DFT results

Task: estimate the r2SCAN meta-GGA result for Cu2ScO4 (I41/a).
Answer: root-mean-square displacement of Cu along one axis at 298 K 0.064 Å, root-mean-square displacement of Sc along one axis at 298 K 0.067 Å and root-mean-square displacement of O along one axis at 298 K 0.073 Å